MS1 predicts that Si substituting for P in NaAlPO4F (C2/c) (1 in 4) (remark: doubtful: it includes the strain energy of another functional's geometry) has a substitution energy E$_{sub}$ of 1.42 eV.
N12 gives In substituting for Sn in SnGe2 (I41/amd) (1 in 10) (remark: doubtful: it includes the strain energy of another functional's geometry) a substitution energy E$_{sub}$ of 0.52 eV.
HSE06 hybrid DFT gives In substituting for Zn (7-fold site) in La2Zn6Ge3 (P-62m) (1 in 18) a substitution energy E$_{sub}$ of 0.63 eV.
rVV10 predicts that a Sn dopant on a Sb site (SnSb) (next to 6 Se) in ScSbSe$_2$Te (P1, no. 1) (1 out of 6) has a substitution energy E$_{sub}$ of -0.21 eV.
PET-OMat-S (machine-learned potential) gives Zn substituting for In (site 1 of 4) in In4NPAs2 (Pm) (1 in 16) a substitution energy E$_{sub}$ of 0.22 eV.
TM gives a S dopant on a P site (SP) in SrScP (P4/nmm, no. 129) (1 out of 8) (remark: doubtful: it includes the strain energy of another functional's geometry) a substitution energy E$_{sub}$ of -0.72 eV.
DFT (PBEsol) predicts that Na substituting for Sr in SrFe2OSe2 (Pmmn) (1 in 4) (remark: not the ground state; doubtful) has a substitution energy E$_{sub}$ of 2.28 eV.
DFT-LDA predicts that a Si dopant on a C site (SiC) (site 2 of 2) in C$_3$N (Cmmm, no. 65) (1 out of 24) (remark: doubtful: it includes the strain energy of another functional's geometry) has a substitution energy E$_{sub}$ of 3.94 eV.
r2SCAN meta-GGA predicts that a Fe dopant on a Cu site (FeCu) in Ba$_2$RhCu$_2$ (R-3m, no. 166) (1 out of 14) (remark: doubtful: the cells may be in different spin or electronic states, so their differences needn't come from the stated change) has a substitution energy E$_{sub}$ of 0.14 eV.
r2SCAN meta-GGA gives a Si dopant on a P site (SiP) (site 2 of 2) in Al$_3$PSb$_2$ (P3m1, no. 156) (1 out of 8) a substitution energy E$_{sub}$ of 1.86 eV.
DFT (PBEsol) gives a Mg dopant on an In site (MgIn) (site 1 of 2) in ordered In$_{0.75}$Al$_{0.25}$As (Amm2, no. 38) (1 out of 12) a substitution energy E$_{sub}$ of 0.05 eV.
DFT-LDA predicts that a Cl dopant on a S site (ClS) in ZrS (P4/nmm, no. 129) (1 out of 16) (remark: doubtful: it includes the strain energy of another functional's geometry) has a substitution energy E$_{sub}$ of 1.46 eV.
HSE06 hybrid DFT gives a Ge dopant on a Sb site (GeSb) (site 3 of 3) in ordered Ga$_{0.8}$Al$_{0.2}$Sb (F222, no. 22) (1 out of 15) (remark: doubtful: it includes the strain energy of another functional's geometry) a substitution energy E$_{sub}$ of 0.31 eV.
DFT (PBEsol) gives a Zn dopant on a Cr site (ZnCr) (4-fold site) in CuCr$_5$Se$_8$ (I-4m2, no. 119) (1 out of 10) a substitution energy E$_{sub}$ of -0.99 eV.
DFT-LDA gives a Bi dopant on a Mo site (BiMo) (site 2 of 2) in Zn$_3$Mo$_2$O$_9$ (P2$_1$/m, no. 11) (1 out of 4) (remark: doubtful: it includes the strain energy of another functional's geometry) a substitution energy E$_{sub}$ of 7.73 eV.
HSE06 hybrid DFT predicts that a Ta dopant on a Sn site (TaSn) in wurtzite-stannite Cu$_2$ZnSnS$_4$ (1 out of 4) (remark: doubtful: it includes the strain energy of another functional's geometry) has a substitution energy E$_{sub}$ of -0.54 eV.